Computed values

According to LAK on r2SCAN geometries, an O atom (bonded to 2 Ga and 1 Zn; 3.84 Å from the defect) at interstitial H (charge +1; as a hydroxyl; nearest metals Zn at 2.4 Å, Ga at 2.5 Å, Ga at 2.6 Å, In at 2.8 Å and In at 3.0 Å) in low-density amorphous InGaZnO4 (4.75 g/cm³) (remark: such values missed their lab check; a learned potential made the glass; includes a lasting rearrangement of the glass) has a NQCC C_Q for ¹⁷O of 4.43 MHz.